1. cubic perovskite lead zirconium oxide: a search for surface states (r2SCAN) (remark: a learned potential puts a cut that couldn't be used 0.29 J/m² lower; the crystal distorts in a learned potential) calculated energy depth to which empty surface states extend into the bandgap 0.01 eV, calculated extent of occupied surface states into the band gap 0.57 eV, calculated portion of the bandgap spanned by surface states 0.58 eV
2. scheelite-type barium tungsten oxide: a search for surface states (r2SCAN) calculated energy depth to which empty surface states extend into the bandgap 0.01 eV, calculated extent of occupied surface states into the band gap 0.11 eV, calculated portion of the bandgap spanned by surface states 0.13 eV
3. wurtzite-derived beryllium silicon nitride: a search for surface states (r2SCAN) calculated energy depth to which empty surface states extend into the bandgap 1.17 eV, calculated extent of occupied surface states into the band gap 0.41 eV, calculated portion of the bandgap spanned by surface states 1.58 eV
4. MgCN2 (magnesium carbodiimide) (No. 166): a search for surface states (r2SCAN) calculated energy depth to which empty surface states extend into the bandgap 0.00 eV, calculated extent of occupied surface states into the band gap 0.00 eV, calculated portion of the bandgap spanned by surface states 0.00 eV
5. Ag2CdSnTe2Se2 (No. 5): a search for surface states (r2SCAN+rVV10) (remark: a narrow gap among heavy atoms, without spin-orbit coupling) calculated energy depth to which empty surface states extend into the bandgap 0.00 eV, calculated extent of occupied surface states into the band gap 0.00 eV, calculated portion of the bandgap spanned by surface states 0.00 eV
6. AgGaTe2 (silver gallium ditelluride) (No. 122): a search for surface states (r2SCAN) (remark: may differ on a face or cut of like energy) calculated energy depth to which empty surface states extend into the bandgap 0.00 eV, calculated extent of occupied surface states into the band gap 0.00 eV, calculated portion of the bandgap spanned by surface states 0.00 eV
7. Ca3Al3NbSi2O14 (No. 150): a search for surface states (r2SCAN) calculated energy depth to which empty surface states extend into the bandgap 0.00 eV, calculated extent of occupied surface states into the band gap 1.10 eV, calculated portion of the bandgap spanned by surface states 1.10 eV
8. SrZn2P2 (No. 164): a search for surface states (r2SCAN) calculated energy depth to which empty surface states extend into the bandgap 0.00 eV, calculated extent of occupied surface states into the band gap 0.00 eV, calculated portion of the bandgap spanned by surface states 0.00 eV
9. Ba2YAlTe5 (No. 36): a search for surface states (r2SCAN+rVV10) calculated energy depth to which empty surface states extend into the bandgap 0.00 eV, calculated extent of occupied surface states into the band gap 0.67 eV, calculated portion of the bandgap spanned by surface states 0.67 eV
10. karrooite (magnesium dititanate) (No. 63): a search for surface states (r2SCAN) (remark: may differ on a face or cut of like energy) calculated energy depth to which empty surface states extend into the bandgap 0.00 eV, calculated extent of occupied surface states into the band gap 0.33 eV, calculated portion of the bandgap spanned by surface states 0.33 eV
11. chalcopyrite copper aluminium disulphide: a search for surface states (r2SCAN) (remark: may differ on a face or cut of like energy) calculated energy depth to which empty surface states extend into the bandgap 0.15 eV, calculated extent of occupied surface states into the band gap 0.00 eV, calculated portion of the bandgap spanned by surface states 0.15 eV
12. AlSb (F-43m): a search for surface states (r2SCAN+rVV10) calculated energy depth to which empty surface states extend into the bandgap 0.54 eV, calculated extent of occupied surface states into the band gap 0.00 eV, calculated portion of the bandgap spanned by surface states 0.54 eV
13. RaCaTi2O6 (No. 123): a search for surface states (r2SCAN) (remark: may differ on a face or cut of like energy) calculated energy depth to which empty surface states extend into the bandgap 0.03 eV, calculated extent of occupied surface states into the band gap 0.24 eV, calculated portion of the bandgap spanned by surface states 0.26 eV
14. Cu2BeSiTe4 (No. 121): a search for surface states (r2SCAN) (remark: may differ on a face or cut of like energy; a narrow gap among heavy atoms, without spin-orbit coupling) calculated energy depth to which empty surface states extend into the bandgap 0.02 eV, calculated extent of occupied surface states into the band gap 0.00 eV, calculated portion of the bandgap spanned by surface states 0.02 eV
15. perovskite zinc metagermanate (No. 62): a search for surface states (r2SCAN) (remark: may differ on a face or cut of like energy) calculated energy depth to which empty surface states extend into the bandgap 0.20 eV, calculated extent of occupied surface states into the band gap 0.00 eV, calculated portion of the bandgap spanned by surface states 0.20 eV
16. Sr5Ge2N6 (No. 15): a search for surface states (r2SCAN) calculated energy depth to which empty surface states extend into the bandgap 0.33 eV, calculated extent of occupied surface states into the band gap 0.00 eV, calculated portion of the bandgap spanned by surface states 0.33 eV
17. HgZn2S3 (No. 9): a search for surface states (r2SCAN+rVV10) (remark: may differ on a face or cut of like energy) calculated energy depth to which empty surface states extend into the bandgap 0.00 eV, calculated extent of occupied surface states into the band gap 0.04 eV, calculated portion of the bandgap spanned by surface states 0.04 eV
18. AgIn2SbTe2 (No. 119): a search for surface states (r2SCAN+rVV10) (remark: a narrow gap among heavy atoms, without spin-orbit coupling) calculated energy depth to which empty surface states extend into the bandgap 0.00 eV, calculated extent of occupied surface states into the band gap 0.00 eV, calculated portion of the bandgap spanned by surface states 0.00 eV
19. ZnBeGe2N4 (No. 82): a search for surface states (r2SCAN) (remark: may differ on a face or cut of like energy) calculated energy depth to which empty surface states extend into the bandgap 0.44 eV, calculated extent of occupied surface states into the band gap 0.29 eV, calculated portion of the bandgap spanned by surface states 0.73 eV
20. Ag2CdSiTe2S2 (No. 5): a search for surface states (r2SCAN) (remark: may differ on a face or cut of like energy) calculated energy depth to which empty surface states extend into the bandgap 0.00 eV, calculated extent of occupied surface states into the band gap 0.00 eV, calculated portion of the bandgap spanned by surface states 0.00 eV
21. SbSiTe3 (No. 148): a search for surface states (r2SCAN+rVV10) calculated energy depth to which empty surface states extend into the bandgap 0.00 eV, calculated extent of occupied surface states into the band gap 0.00 eV, calculated portion of the bandgap spanned by surface states 0.00 eV
22. AgCuHgGeS4 (I-4): a search for surface states (r2SCAN) (remark: may differ on a face or cut of like energy; a narrow gap among heavy atoms, without spin-orbit coupling) calculated energy depth to which empty surface states extend into the bandgap 0.00 eV, calculated extent of occupied surface states into the band gap 0.00 eV, calculated portion of the bandgap spanned by surface states 0.00 eV
23. Zn2AlPN4 (I-4): a search for surface states (r2SCAN) calculated energy depth to which empty surface states extend into the bandgap 0.60 eV, calculated extent of occupied surface states into the band gap 1.16 eV, calculated portion of the bandgap spanned by surface states 1.76 eV
24. AgCuCdSiTe4 (I-4): a search for surface states (r2SCAN+rVV10) (remark: may differ on a face or cut of like energy) calculated energy depth to which empty surface states extend into the bandgap 0.14 eV, calculated extent of occupied surface states into the band gap 0.00 eV, calculated portion of the bandgap spanned by surface states 0.14 eV
25. AgZn2InTe4 (No. 121): a search for surface states (r2SCAN+rVV10) (remark: may differ on a face or cut of like energy) calculated energy depth to which empty surface states extend into the bandgap 0.00 eV, calculated extent of occupied surface states into the band gap 0.05 eV, calculated portion of the bandgap spanned by surface states 0.05 eV
26. BaErCuS3 (No. 63): a search for surface states (r2SCAN+rVV10) (remark: 4f levels left out) calculated energy depth to which empty surface states extend into the bandgap 0.00 eV, calculated extent of occupied surface states into the band gap 0.01 eV, calculated portion of the bandgap spanned by surface states 0.01 eV
27. CuIn3P2Te2 (No. 115): a search for surface states (r2SCAN+rVV10) (remark: a narrow gap among heavy atoms, without spin-orbit coupling) calculated energy depth to which empty surface states extend into the bandgap 0.00 eV, calculated extent of occupied surface states into the band gap 0.00 eV, calculated portion of the bandgap spanned by surface states 0.00 eV
28. mullite-type Bi2Al4O9: a search for surface states (r2SCAN) (remark: may differ on a face or cut of like energy) calculated energy depth to which empty surface states extend into the bandgap 0.00 eV, calculated extent of occupied surface states into the band gap 0.00 eV, calculated portion of the bandgap spanned by surface states 0.00 eV
29. wurtzite InP (P63mc): a search for surface states (r2SCAN) (remark: may differ on a face or cut of like energy) calculated energy depth to which empty surface states extend into the bandgap 0.00 eV, calculated extent of occupied surface states into the band gap 0.00 eV, calculated portion of the bandgap spanned by surface states 0.00 eV
30. AcAlO3 (No. 221): a search for surface states (r2SCAN) (remark: may differ on a face or cut of like energy) calculated energy depth to which empty surface states extend into the bandgap 0.00 eV, calculated extent of occupied surface states into the band gap 0.10 eV, calculated portion of the bandgap spanned by surface states 0.10 eV
31. AgCu2PS4 (Pmn21): a search for surface states (r2SCAN) (remark: may differ on a face or cut of like energy) calculated energy depth to which empty surface states extend into the bandgap 0.00 eV, calculated extent of occupied surface states into the band gap 0.00 eV, calculated portion of the bandgap spanned by surface states 0.00 eV
32. CuHg2AlTe4 (No. 31): a search for surface states (r2SCAN) (remark: may differ on a face or cut of like energy; a narrow gap among heavy atoms, without spin-orbit coupling) calculated energy depth to which empty surface states extend into the bandgap 0.00 eV, calculated extent of occupied surface states into the band gap 0.00 eV, calculated portion of the bandgap spanned by surface states 0.00 eV